Computed values

KLu₂CuS₄ [Cmcm, #63], (011) surface plane by r2SCAN → surface energy γ 0.66 J/m^2